First-principles data

Q: What does DFT (PBE) give for Hg2MnReO6 (Fm-3m, No. 225) (remark: not the ground state; doubtful: the cell and its end members may not have kept one structure)?
A: The mixing enthalpy with respect to Pm-3m HgReO3 and Pm-3m HgMnO3 is -70.32 meV atom⁻¹.